* AlSb (F-43m) with Zn on 3.12% of the Al sites (5.4×10²⁰ cm⁻³), periodic array of neutral dopants, at the undoped r2SCAN+rVV10 lattice, no spin-orbit coupling: HSE06 on r2SCAN geometries (remark: this method missed its lab check) computed bandgap shift of the undoped host with the same number of holes and a uniform compensating background 0.001 eV, hole effective mass from the plasma frequency (undoped host in jellium, same p) 0.412 m_e, unscreened free-carrier plasma energy of the dopant-free host under p-type jellium doping to the same carrier concentration 1.34 eV
* BP:Ge (F-43m, N_Ge = 6.7×10²⁰ cm⁻³, 1.56% of B sites), periodic charge-neutral doping, pristine r2SCAN lattice constants, SOC not included: r2SCAN (remark: the same calculation in HSE06 missed its lab check) computed energy gap change of the dopant-free host with an equal number of excess electrons in a homogeneous neutralizing background -0.005 eV, conductivity effective mass of the undoped host with an equal electron concentration in jellium 0.376 m_e, bare free-carrier plasmon energy of the impurity-free host with the same number of added electrons in jellium 1.57 eV
* Al-doped MgZnO2 (Pmc2₁) with 3.12% of the Mg sites replaced by Al (6.6×10²⁰ cm⁻³), ordered alloy, neutral dopants in a periodic supercell, undoped r2SCAN lattice parameters, without SOC: TASK on r2SCAN geometries (remark: the same calculation in HSE06 missed its lab check) computed energy gap change of the dopant-free host with an equal number of excess electrons in a homogeneous neutralizing background -0.048 eV, blue shift of the absorption edge of the undoped host at the same electron concentration in jellium 0.652 eV, conductivity effective mass of the undoped host with an equal electron concentration in jellium 0.456 m_e, bare free-carrier plasmon energy of the impurity-free host with the same number of added electrons in jellium 1.41 eV